Computed values

## HfF₄ on Hf/N-terminated HfN(100)
r2SCAN+rVV10//rev-vdW-DF2 results
remark: the same calculation in rev-vdW-DF2 missed its lab check
adsorption energy (negative values indicate binding): -3.99 eV
formation energy relative to Hf(s), HF(g) and H₂(g): -10.60 eV

## ZnO in the zinc blende structure with Se on 2.08% of anion sites, Zn₄₈O₄₇Se cell at its equilibrium lattice parameters
r2SCAN+rVV10 results
remark: not checked against measurements
unit-cell edge length a: 4.559 Å

## clean MgO(100), etch step SF4(g) → F (on 1 Mg) + SF3 (on 2 Mg and 1 O), with the surface's Mg-O parted (SF4 breaking its S-F bond), 1.41 nm² slab model
HSE06-D3(BJ)//r2SCAN+rVV10 results
remark: not checked against measurements
reaction energy from separated reactants to product: -0.94 eV

## a-SiO₂ (1.4 free OH nm⁻²), etch step (*O)SiF3 + HF(g) + HF(g) → *OH + HF(g) + SiF4(g) (HF breaking the last Si-O back bond, with a second HF as the proton's relay; once the site has reacted with 2 HF), initial coordination shell of the reacting Si: 3 F at 1.56, 1.57 and 1.58 Å plus 1 O at 1.59 Å, scissile bond 1.59 Å, supercell area 1.45 nm²
r2SCAN+rVV10 results
remark: one patch of a glass that a learned potential made; one site of one small amorphous model; the surface is metastable, as it has a lower form
Δμ⊥ per cell (outward positive, post-step minus pre-step surface, any gas product gone): 0.41 e Å

## non-crystalline In-Zn oxide of metal composition In:Zn = 5:1, In atom (bonded to 5 O; to 6 O without the defect; 3.11 Å from the defect) at interstitial H (charge -1; as a hydroxyl; nearest metals Zn at 2.5 Å, In at 2.7 Å, In at 2.9 Å, In at 2.9 Å and In at 3.1 Å)
LAK on r2SCAN geometries results
remark: such values missed their lab check, which had only other elements; a learned potential made the glass; it may ionize in a larger cell; metals trap two of the electrons, and in HSE06 such forms are almost never as stable as charge +1; includes a lasting rearrangement of the glass
¹¹⁵In NMR quadrupolar coupling parameter C_Q: -261 MHz

## Ru at the coincidence interface of Ir(111) with two sheets of graphene, one solute atom per 0.83 nm², matched at 13:16 surface cells, rotated by 13.9°, graphene strained by -0.5% and -0.5%
r2SCAN+rVV10 results
remark: the same calculation in r2SCAN missed its lab check; an idealized interface, with no sites tried inside the graphene
segregation-induced change in the ideal work of separation per solute atom left on the graphene side (Rice-Wang, negative = embrittling): 5.54 eV
solute-induced change in the work of separation per unit area (solute on the graphene fracture surface): 1.07 J m-2

## Rh(111) (clean surface), ordered monolayer of the carboxylic acid C8H8O2 (R-COOH → RCOO* + ½ H2, R = benzyl), 4.02 molecules per square nanometre, with 2 in the computational cell
r2SCAN+rVV10 on rev-vdW-DF2 geometries results
remark: not checked against measurements
ΔE_rxn per molecule (vs uncoated surface + gas, negative if favourable): -1.62 eV
substrate work function before coating: 5.24 eV

## reaction Hf(CH3NCH2)(N(CH3)2)2(Cp)* → Hf(N(CH3)2)2(Cp)* + CH3NCH2* on Si-terminated HfSi(210) (axes b < c < a)
r2SCAN+rVV10//rev-vdW-DF2 results
remark: the same calculation in rev-vdW-DF2 missed its lab check; no saddle was found on the path
barrier along the proposed path, relative to the adsorbed reactant: 0.37 eV

## clean, 2×1-reconstructed (001) face of silicon, band of the bend of SiH bonded to B, two Si and Sn (2 modes per cell) at the reacting site after the step BH3(g) → BH2* + H* (at the two atoms of one dimer (bare Si and bare Sn)), A_cell = 2.4 nm²
r2SCAN+rVV10 results
remark: the product may have lower forms
ν̃_harm of the band's lowest-wavenumber component: 581 cm⁻¹
ω_harm (highest mode of the band): 614 cm⁻¹

## surface dissociation step SiFI₃* + * → SiFI₂* + I* on Co/Si-terminated CoSi₂(110)
harmonic transition-state theory on r2SCAN+rVV10//rev-vdW-DF2 results
remark: the same calculation in rev-vdW-DF2 missed its lab check on barriers
base-10 logarithm of the forward reaction rate constant in s⁻¹ at 200 °C: 10.0
base-10 logarithm of the forward reaction rate constant in s⁻¹ at 300 °C: 10.5
base-10 logarithm of the forward reaction rate constant in s⁻¹ at 400 °C: 10.9
base-10 logarithm of the per-site reverse rate constant in s⁻¹ at 300 °C and unit coverages: -4.7
log10 of the reactive sticking coefficient at 300 °C: 0.0

## amorphous InGaZnO4 of low density (5.24 g/cm³), O atom (bonded to 2 In and 1 Ga; 3.04 Å from the defect) at an O vacancy with one H 3.9 Å away (charge -1; as H on metal; the missing O was bonded to 2 In and 1 Ga; the metals nearest to the vacant site are In at 1.6 Å, In at 2.0 Å, In at 2.9 Å, In at 3.5 Å and Ga at 3.5 Å)
r2SCAN results
remark: not checked against measurements; a learned potential made the glass; metals trap two of the electrons, and in HSE06 such forms are almost never as stable as charge +1; without the cell's charged background, about 0.2 eV higher per unit of positive charge; with the core hole its sign may differ
initial-state O 1s core-level binding energy shift relative to the O average in the defect-free film: 0.12 eV
initial-state ΔBE(O 1s) vs. the same atom without the defect: -0.34 eV

## AsGa, Tiᵢ, charge +1, spin 3/2, about Td symmetry, nucleus: Ga with 4 As at 2.45 to 2.46 Å, 4.71 Å from the atom with the most spin, mean of 12 alike
r2SCAN on HSE06 geometries results
remark: the isotropic part lacks core polarization; in a test radical the isotropic part was over 25% off the all-electron value
isotropic hf interaction constant a of ⁶⁹Ga: 10.4 MHz
anisotropic part (A∥ − a_iso)/2 of the ⁶⁹Ga hyperfine interaction: 0.30 MHz

## beta-Ga₂O₃ (No. 12), Oᵢ–In_Ga, ground-state structure at each charge state q
HSE06 results
remark: the pair may not be bound; not checked against measurements
(0/-2) charge transition level above the VBM at -1.5% hydrostatic volume change: 3.065 eV
(0/-2) charge transition level above the VBM at +1.5% hydrostatic volume change: 3.077 eV
defect level E(0/-2) − Ev, (001) biaxial strain of +2%: 2.993 eV
CTL (0/-2) referenced to the valence band edge at -1% strain, uniaxial loading along [100]: 3.031 eV
CTL (0/-2) referenced to the valence band edge at +1% strain, uniaxial loading along [100]: 3.111 eV

## gaseous TiCl3(NC4H8), name: trichloro(pyrrolidino)titanium
binary-encounter-Bethe (BEB) theory on G0W0 levels//ωB97X-D3(BJ) results
remark: not checked against measurements
maximum total electron-impact ionization cross section: 26.6 Å²
electron energy at which the ionization cross section peaks: 72 eV

## hydroxylated monoclinic ZrO₂(1̄11) surface (4.5 bridging OH/nm²), surface O atom (bonded to 2 Zr, and to Zr of the adsorbate; 0.3 Å below the adsorbate-free surface's top heavy atom) beside the adsorbed product of the step O-H* + (O)2Zr(NMe2)2* → (O)3Zr(NMe2)* + HNMe2 (earlier: Zr(NMe2)4 binds at O-H and loses NMe2 as HNMe2, then the grafted group loses NMe2 as HNMe2 to another O-H), surface coverage 0.75 nm⁻²
HSE06 ΔSCF on r2SCAN+rVV10 geometries results
remark: its lab check passed, but had no case like this; the product may have lower forms
binding energy Eb of the oxygen 1s level with respect to the vacuum level of the surface without adsorbates (calibrated to one measured line): 534.44 eV
O 1s chemical shift referenced to the substrate's own O 1s line: -0.20 eV

## Si vacancy near the interface of nitrided SiO₂ on the polar faces of 4H-SiC, 3.2 Å into the 4H-SiC from interface 1, the Si face, (0001), of 4H-SiC against nitrided SiO2, at a site bonded to 4 C
r2SCAN results
remark: one site in one model; a metastable level in HSE06; the same calculation in HSE06 missed its lab check
E(-1/-2) − EV in terms of the 4H-SiC valence band edge: 1.71 eV

## (100) face of Si₀.₅Ge₀.₅ with a dimer reconstruction of 2×1 periodicity and one chemisorbed chlorine per dimer atom, one impact of a neutral 25 eV Ar atom, normal incidence at 0 K, aimed 0.1 Å off the highest Si, the path missing an Cl 1.9 Å above the top by 0.64 Å and a top-level Si by 0.10 Å, when the force on the projectile is largest
r2SCAN+rVV10 on r2SCAN geometries results
remark: not checked against measurements; one trajectory, not a mean
relative potential energy (reference: substrate at rest, projectile far from the surface): 11.45 eV

## the reaction Ru(cymene)(tmm)* → Ru(cyclo[C(CH(CH3)2)CHCHC(CH2)CHCH])(tmm)* + H* on Ru(0001) precovered with 3.8 NH per nm², 1.59 nm² cell, cymene: p-cymene, tmm: trimethylenemethane
rev-vdW-DF2 results
remark: this method missed its lab check on clean surfaces' barriers; any barrier to entering the layer is left out
transition-state energy relative to the gas-phase reactant: -0.71 eV

## GaN(0001), with three Cl for every four top Ga atoms, one impact of a neutral 35 eV Ar atom, incident along the normal, aimed at a point 0.1 Å from the middle of the widest gap between the top atoms, on a line that passes 0.89 Å from Ga 0.1 Å below the top and 0.96 Å from N 0.7 Å below the top, slab at 0 K
r2SCAN molecular dynamics results
remark: one trajectory, not a mean
maximum depth d_max of Ar below the topmost host atom (negative above it): -0.50 Å
nearest approach of the impinging particle to any chlorine atom: 2.26 Å
nearest approach of the impinging particle to any gallium atom: 1.54 Å
nearest approach of the impinging particle to any nitrogen atom: 1.84 Å
max. recoil KE of any N slab atom: 3.08 eV
max. recoil KE of any Ga slab atom: 9.05 eV

## parallel bilayer of CdI2-type ZnBr2 on HfSe2 sliding from AbC AbC to AbC BcA stacking, stacking sequence read from the bottom up, capital letters denote anions, lattice-matched by strain
rev-vdW-DF2 results
remark: not checked against measurements; sensitive to the choice of valence shells
Eb (AbC AbC): 16.13 meV/Å^2
barrier for layer sliding away from the AbC AbC registry: 18.78 meV per unit cell
sliding energy barrier per unit area, starting from AbC AbC stacking: 1.552 meV/Å^2
barrier to interlayer sliding from the AbC BcA stacking order: 7.21 meV per unit cell
interlayer shear strength τs out of AbC AbC stacking: 318 MPa

## ordered Hf₀.₅Zr₀.₅O₂ (No. 7), Ga_Hf–F_O, polar orthorhombic phase, Hf and Zr in alternate (001) planes, charge +1, spin 1/2, on the O site with 2 Hf and 1 Zr at a mean 2.11 Å, about C1 symmetry, nucleus: Hf with 7 O at 2.01 to 2.40 Å, 2.4 Å from the atom with the most spin
DD-PBE0 on HSE06 geometries results
remark: a lower, rearranged state exists; the isotropic part lacks core polarization
¹⁷⁷Hf Fermi contact hyperfine interaction: -10.1 MHz
axial part (A∥ − A_iso)/2 of the ¹⁷⁷Hf hyperfine tensor: -0.65 MHz

## V2AlC (P63/mmc), Nb on V's site
RPBE on r2SCAN geometries results
remark: not checked against measurements
solution energy of Nb relative to bulk Nb and bulk V: 0.26 eV

## sapphire (Al₂O₃), Zr_Al–Hf_Al, charge -1, spin 1/2, about C1 symmetry, nucleus: Hf with 6 O at 2.06 to 2.21 Å, part of the defect, 2.56 Å from the atom with the most spin
DD-PBE0 on HSE06 geometries results
remark: hardly checked against measurements for such a metal; the orbital term is left out, and may be large; the isotropic part lacks core polarization
¹⁷⁷Hf Fermi contact hyperfine interaction: 8.91 MHz
axial part (A∥ − A_iso)/2 of the ¹⁷⁷Hf hyperfine tensor: -7.38 MHz

## gaseous Ni(CH3O)2
ωB97X-D3(BJ) results
dipole moment μ: 0.04 D

## reaction Mo((CH3)3CN)2(N(CH3)2)2* → Mo((CH3)3CN)2(CH3NCH2)(N(CH3)2)* + H* on Si-terminated tetragonal MoSi2(112) precovered with 1.8 (CH3)3CN per nm², lateral cell area: 1.65 nm²
RPBE//rev-vdW-DF2 results
remark: the surface itself rearranges; the barrier may be far too high, as the path may not begin at the reactant's lowest pose; only an estimate, as no saddle converged; the reactant is unbound in this method, so this means little
activation energy (Ea) relative to the adsorbed reactant state: 0.76 eV

## amorphous In-Ga-Zn oxide (In:Ga:Zn = 2:1:3), In atom (bonded to 5 O; to 6 O without the defect; 2.36 Å from the defect) at an O vacancy (charge +2; the missing O was bonded to 1 In, 1 Ga and 2 Zn; nearest metals Zn at 2.1 Å, Zn at 2.3 Å, In at 2.4 Å, Ga at 2.4 Å and Zn at 3.3 Å)
r2SCAN results
remark: such values missed their lab check, which had only other elements; a learned potential made the glass
¹¹⁵In NMR quadrupolar coupling parameter C_Q: 225 MHz
electric field gradient asymmetry parameter: 0.64

## β-Si₃N₄(0001) surface with 6.0 NH₂/nm² and 6.0 NH/nm², reaction N-H* + SiH3Cl → N-SiH3* + HCl (first ligand exchange), lateral cell size 1.50 nm²
HSE06-D3(BJ)//r2SCAN+rVV10 with a ωB97M-V cluster correction results
remark: r2SCAN+rVV10 missed its lab check on barriers
activation barrier (largest energy increase from a minimum to a saddle): 0.64 eV
saddle-point energy relative to the reactant asymptote: 0.09 eV
reverse barrier from an intermediate: 0.41 eV
overall Ea (max. rise from any state to a later state, incl. desorption): 0.66 eV

## unsupported orthorhombic GeO₂(110) film (α-PbO₂ type, Pbcn, 4 cation layers), indexed with a = 4.3 Å, b = 5.3 Å, c = 4.8 Å, coverage of 2 H₂O per 33 Å² on each surface
LDA on r2SCAN+rVV10 geometries results
remark: not checked against measurements; sensitive to the arrangement of H
absolute vacuum-level difference between the two surfaces: 0.00 eV

## surface-bound atomic hydrogen on titanium (0001), H areal density 1.9 nm⁻², minimum-energy site
rev-vdW-DF2 results
remark: magnetic, but relaxed without spin
smallest of the three hydrogen vibration frequencies in the rigid-lattice approximation: 984 cm⁻¹
intermediate frequency among the three frozen-host vibrational modes of the hydrogen atom: 992 cm⁻¹
vibrational wavenumber of H in the frozen host (highest of its three modes): 1009 cm⁻¹

## AlN, layered hexagonal, buckling suppressed by constraint, cation-site dopants Zn (8.33%) and Ti (8.33%), film constrained in plane to the (0001) net of the wurtzite phase, equibiaxial strain -1%, alloy modeled by one Al₄₀Zn₄Ti₄N₄₈ SQS
HSE06 on r2SCAN+rVV10 geometries results
remark: not checked against measurements
E_VBM − E_VBM(wurtzite film), aligned at the anions: 1.02 eV
anion-aligned CBM shift from the wurtzite film: 0.36 eV

## amorphous InGaZnO_x (In/Ga/Zn molar ratio 3/2/1), In atom (bonded to 5 O at 2.06 to 2.15 Å), sample 6, generated by quenching, no defect introduced
r2SCAN with semicore states results
remark: such values missed their lab check, which had only other elements; a learned potential made the glass
¹¹⁵In NMR quadrupolar coupling parameter C_Q: 219 MHz

## Aurivillius-phase SrBi2Ta2O9 (Cmc21), P on O's site, on the 8b site with 1 Ta neighbours at a mean 1.89 Å, with the pure elements as reservoirs
r2SCAN with HSE06 band edges results
remark: an unsure finite-size correction; not checked against measurements
midgap formation energy: -4.16 eV
equilibrium charge state for a mid-gap Fermi level: 7 e